Formula, Theory, Active dopant concentration at the surface [10¹⁹ cm⁻³]
60 nm of Ga-doped Ge (2×10²⁰ cm⁻³) on As-doped Ge (1×10¹⁶ cm⁻³) annealed at 750 °C for 0.2 s, VASP (LDA), 19.8
"heavily phosphorus-doped silicon layer (6×10²⁰ cm⁻³, starting thickness 20 nm) on indium-doped material (5×10¹⁷ cm⁻³) after a 0.0029 s hold at 1250 °C", r²SCAN solubility by mass action in a pair-diffusion simulation, 33.1
"As-doped Si (30 nm, 1×10²¹ cm⁻³) on B-doped Si (1×10¹⁷ cm⁻³) annealed for 0.0045 s at 1250 °C at an interstitial supersaturation ratio of 2", r²SCAN solubility by mass action in a pair-diffusion simulation, 21.3
60 nm of P-doped Ge (1×10²⁰ cm⁻³) on Ga-doped Ge (1×10¹⁶ cm⁻³) annealed at 750 °C for 15 s, VASP (LDA), 5.64
"heavily phosphorus-doped surface layer (6×10²⁰ cm⁻³, initially 20 nm deep) in silicon with 1×10¹⁸ cm⁻³ background boron after 0.0016 s of diffusion at 1250 °C", r²SCAN solubility by mass action in a pair-diffusion simulation, 33.1
"30 nm of Ge with 2×10¹⁹ cm⁻³ Sb on 1×10¹⁶ cm⁻³ Ga, after 0.0135 s at 780 °C", VASP (LDA), 1.51
"27 nm of Si with 3.6×10¹⁹ cm⁻³ As on 1×10¹⁸ cm⁻³ Al, after 112 s at 1000 °C", r²SCAN solubility by mass action in a pair-diffusion simulation, 3.06